RPBE//r2SCAN+rVV10 predicts that the reaction 1/2 S2(g) → S(surface) on initially bare W(110), after adsorbing 1.2 S per nm² (0.85 nm² cell) (remark: r2SCAN+rVV10 missed its lab check) has a mean ΔE_rxn from zero up to this coverage of -3.34 eV.